Calculated properties

ordered ZnSe0.5Te0.5 in Pm, -0.75% biaxial strain parallel to (001) | r2SCAN | volume 25 Å3/atom